Calculated properties

BiSn3Pd12 (No. 123), neutral Pd_Sn (site 2 of 2), 32-atom cell, chemical potentials of the pure elements by r²SCAN -> defect formation energy 1.9 eV
lacunar spinel V4GeSe8 by PET-OMat-S (machine-learned potential) -> G_VRH 20.70 GPa, E_Hill 54.92 GPa, elastic tensor component C11 77.28 GPa, elastic tensor component C12 40.66 GPa, elastic tensor component C44 22.46 GPa, isotropic Poisson ratio (VRH) 0.327
BiCuSF2 (No. 63) by HSE -> enthalpy of formation -1.4 eV per atom
AgTi2 (No. 139), Cd_Ti, with 5.56% cadmium by HSE -> N(E) within ~0.4 eV of E_F 0.431 states/eV per atom
FeNi (No. 141), (110) surface, 9.9 Å thick by BEEF-vdW -> magnetization M 1.7 μB/atom
ScRh3B4 (P63/m), Mg substituting for Sc, 1 in 4 by r²SCAN+SOC (remark: doubtful: it includes the strain energy of another functional's geometry) -> energy of substitution 2.0 eV
CrPt7 (Fm-3m) by PBEsol+DMFT -> largest screened d-shell local moment in the paramagnetic phase 3.935 Bohr magnetons, largest instantaneous d-electron local moment 4.087 Bohr magnetons
Y2CI2 (R-3m), neutral Y vacancy, 35-atom cell by r²SCAN+D3(BJ) (remark: doubtful) -> highest spin magnetic moment among all atomic sites 0.606 Bohr magnetons
Mo4WTa5 (No. 123) by SevenNet-l3i5 (machine-learned potential) -> G_VRH 54.30 GPa, E_Hill 151.4 GPa, elastic tensor component C11 304.9 GPa, elastic tensor component C12 205.0 GPa, elastic tensor component C13 204.2 GPa, elastic tensor component C33 304.7 GPa
Be8S7O (Imm2) by GGA-PBEsol -> electron effective mass 0.62 mₑ
CuCo (No. 166) by MS-PBEl -> N(E) within ~0.4 eV of E_F 0.561 states/eV per atom, spin polarisation near the Fermi level -46.24 %, highest spin magnetic moment among all atomic sites 1.791 Bohr magnetons
Re2Mo3S10 (No. 8) by PET-MAD-S 1.6 (machine-learned potential) (remark: doubtful: it includes the strain energy of another functional's geometry) -> enthalpy of formation -0.8 eV per atom
Pt3Co (No. 221), (111) surface, 4.4 Å thick by r²SCAN (remark: doubtful) -> N(E) within ~0.2 eV of E_F 0.871 states/eV per atom, spin polarisation near the Fermi level -31.23 %
InAl3As3Sb (Cm), (010) surface, 4.2 Å film by PET-MAD-S 1.6+D3(BJ) (machine-learned potential) -> specific surface energy 0.7 J/m2
MoWS3Se (No. 164), I_Se, 1 of 6 replaced by DFT-LDA (remark: doubtful) -> net spin magnetic moment per cell 0.002 Bohr magnetons, highest spin magnetic moment among all atomic sites 0.000 Bohr magnetons
InPS2Se2 (No. 5), (100) surface, 5.9 Å thick by GGA-PBEsol -> valence band maximum below the vacuum level 5.6 eV